Computed values

formula, case, method, remark, "log10 of the backward rate constant in s⁻¹ (300 °C, per site at unit coverages)"
reaction HCOOH* → HCO* + OH* on Ru(0001) precovered with 3.1 Me-amd per nm², "1.59 nm² cell, Me-amd: N,N'-dimethylacetamidinate", harmonic transition-state theory on rev-vdW-DF2, this method missed its lab check on clean surfaces' barriers; an adsorbed state may be short-lived, 2.8